Calculated properties

[GGA-PBEsol] CdPbO2 [P21/m], (010) surface, 4.0 Å film: E_surf = 0.49 J/m²
[GGA-PBEsol] (10-10) hexagonal InN surface, 12.3-Å-thick slab: E_surf = 1.36 J/m²
[PET-OMat-S (machine-learned potential)] (010) orthorhombic PtSi surface [No. 62], 7.2-Å-thick slab: E_surf = 1.39 J/m²
[LDA] (110) cubic AlP surface, 11.6-Å-thick slab (remark: doubtful: it includes the strain energy of another functional's geometry): E_surf = 1.08 J/m²
[r²SCAN] (100) Ni₃Sn₂ surface [No. 62], 3.5-Å-thick slab (remark: doubtful: it includes the strain energy of another functional's geometry): E_surf = 1.39 J/m²
[MACE-MPA-0 (machine-learned potential)] (010) Hf₂WTiC₄ surface [No. 12], 4.8-Å-thick slab: E_surf = 3.05 J/m²
[GGA-PBEsol] frohbergite (FeTe₂), (010)-oriented surface, 15.4-Å-thick slab (remark: doubtful): E_surf = 1.09 J/m²
[GGA-PBE] (001) C49 TiSi₂ surface [No. 63], 7.1-Å-thick slab (remark: doubtful: it includes the strain energy of another functional's geometry): E_surf = 1.64 J/m²
[GGA-PBEsol] WNbSi4 [I41/amd], (001) surface, 12.0 Å film: E_surf = 2.43 J/m²
[PET-OMat-S (machine-learned potential)] (100) PdNi₅ surface [No. 12], 12.4-Å-thick slab: E_surf = 2.12 J/m²
[AM05] (001) orthorhombic PtGe surface, 6.0-Å-thick slab (remark: doubtful: it includes the strain energy of another functional's geometry): E_surf = 1.41 J/m²
[MACE-MPA-0 (machine-learned potential)] (010) PtNiSi₂ surface [No. 26], 11.7-Å-thick slab: E_surf = 1.78 J/m²